Computed values

compound, symmetry, theory, result
La₄AsN₂Te₂, "C2/m, no. 12", r2SCAN+rVV10, "first-order pressure coefficient of the electronic gap -5.5 meV/GPa; calculated volumetric deformation potential of the energy gap 0.29 eV; calculated rate of change of the minimum vertical gap with the natural logarithm of volume -1.16 eV; normalized volume derivative of the magnetic moment, (V/M)(dM/dV) 0.40; bulk modulus of elasticity 53.2 GPa"
Rb₂ZrSeS₂, "Cmcm, no. 63", r2SCAN+rVV10, first-order pressure coefficient of the electronic gap -54.6 meV/GPa; calculated volumetric deformation potential of the energy gap 1.36 eV; calculated rate of change of the minimum vertical gap with the natural logarithm of volume 1.36 eV; bulk modulus of elasticity 25.0 GPa
C₆H₉N₃S₃, "P6₃/m, no. 176", r2SCAN+rVV10, first-order pressure coefficient of the electronic gap -211 meV/GPa; calculated volumetric deformation potential of the energy gap 2.76 eV; calculated rate of change of the minimum vertical gap with the natural logarithm of volume 2.76 eV; bulk modulus of elasticity 13.1 GPa
LaPtO3, Pbcm, r2SCAN, "first-order pressure coefficient of the electronic gap -5.0 meV/GPa; calculated volumetric deformation potential of the energy gap 0.56 eV; calculated rate of change of the minimum vertical gap with the natural logarithm of volume 0.49 eV; normalized volume derivative of the magnetic moment, (V/M)(dM/dV) 0.23; bulk modulus of elasticity 112 GPa"